orthorhombic Al1 Sb3 Sr3 [Cmce], antimony on the aluminum site, under the most favorable growth conditions for the defect | r2SCAN+rVV10 with HSE06 band edges | formation energy with Fermi level at valence band top (charge +2): 1.07 eV | formation energy with Fermi level at valence band top (charge +1): 1.14 eV | formation energy with Fermi level at valence band top (charge 0): 1.49 eV | formation energy with Fermi level at valence band top (charge -1): 2.38 eV | formation energy with Fermi level at valence band top (charge -2): 3.40 eV
Al1.25Co0.75O3 [R-3c], random alloy | r2SCAN | mean nearest neighbour distances (Al–O): 1.91 Å | mean nearest neighbour distances (Co–O): 1.91 Å